We ran RPBE on the (100) surface of YSc2InN4 [I4/mmm] (9.3 Å film) and found that its CBM depth below vacuum is 2.28 eV.

When the (110) surface of zinc-blende TiC [F-43m] (6.7 Å film) is calculated with HSE06, the CBM depth below vacuum is 3.14 eV.

We ran r2SCAN on the (100) surface of In3Al2As2Sb3 [Imm2] (6.7 Å film) and found that its CBM depth below vacuum is 4.63 eV.

When a neutral Se vacancy (next to 2 Bi and 4 Sb) in a sheet of BiSb3Se2Te4 (20-atom cell) is calculated with r2SCAN, the CBM depth below vacuum is 4.09 eV.

When a (001) slab of Cd₂IP₃ [#15] (3.7 Å thin film) is calculated with PBE, the CBM depth below vacuum is 3.56 eV.

When a sheet of CdCl₆Si [#146] (1 ML) is calculated with rev-vdW-DF2, the CBM depth below vacuum is 3.99 eV.

We ran PBEsol+D3 on a sheet of BiSb₃Se₃Te₃ [#8] (2-layer slab) (remark: doubtful) and found that its CBM depth below vacuum is 4.96 eV.

When a sheet of Al₂SSe is calculated with SCAN, the CBM depth below vacuum is 3.91 eV.

When the (100) surface of GeSc2Te4 [I-4m2] (8.9 Å film) is calculated with PBE, the CBM depth below vacuum is 4.16 eV.

When a (010) slab of GaInS₂Te [#44] (7.5 Å thin film) is calculated with r2SCAN, the CBM depth below vacuum is 3.10 eV.

When the (001) surface of rock-salt PbSe [Fm-3m] (12.2 Å film) is calculated with PBE, the CBM depth below vacuum is 3.31 eV. When PbSe (Fm-3m) is measured, the electron affinity is 4.2 eV.

When a sheet of Sn2BiSb3Te8 [Cm] (2 layers) is calculated with HSE06@PBE, the CBM depth below vacuum is 4.16 eV.

We ran LDA on a (001) slab of β-I₂Pt [#14] (6.7 Å thin film) and found that its CBM depth below vacuum is 5.15 eV.

We ran PBE on a sheet of CdI2-type HfSe₂ (3-layer slab) and found that its CBM depth below vacuum is 5.11 eV.

When a neutral Se-on-S antisite (site 1 of 3) in a sheet of HfSSe (27-atom cell) is calculated with r2SCAN, the CBM depth below vacuum is 4.98 eV.

We ran PBE+D3(BJ) on a sheet of Bi₃SbTe₆ [#8] (1 ML) and found that its CBM depth below vacuum is 4.29 eV.

We ran r2SCAN+D4 on a (100) slab of HgSe₄TeZn₄ [#44] (4.2 Å thin film) and found that its CBM depth below vacuum is 3.72 eV.

When the (0001) surface of Y2O3 [R-3c] (7.6 Å film) is calculated with HSE06@PBE, the CBM depth below vacuum is 1.09 eV. As measured, Y2O3 (Ia-3) has an electron affinity of 1.84 eV.

We ran PBEsol on a (010) slab of AlB₃Ga₂N₆ [#8] (12.9 Å thin film) (remark: doubtful: the cells may differ in a second way, such as a distortion that only some of them made, so their differences needn't come from the stated change) and found that its CBM depth below vacuum is 3.08 eV.

We ran LDA on a (110) slab of stishovite (O₂Si) [#136] (5.9 Å thin film) and found that its CBM depth below vacuum is 4.28 eV. Measurements on O2Si (phase not stated) find an electron affinity of 0.9 eV.

When a (110) slab of chalcopyrite CuInS₂ (7.8 Å thin film) is calculated with PBEsol, the CBM depth below vacuum is 4.40 eV. Experimentally, CuInS2 (chalcopyrite, I-42d) has an electron affinity of 4.04 eV.

When the (001) surface of scheelite-type LuVO4 [I41/a] (11.0 Å film) is calculated with vdW-DF2, the CBM depth below vacuum is 5.11 eV.

When a sheet of AgBiP₂Se₆ [#148] (1 ML) is calculated with PBE+D3(BJ) (remark: doubtful), the CBM depth below vacuum is 4.17 eV.

We ran HSE06 on the (010) surface of marcasite-type RuAs2 [Pnnm] (15.4 Å film) (remark: doubtful: the step to a band edge, which was taken from another method's bands, may not hold here) and found that its CBM depth below vacuum is 4.73 eV.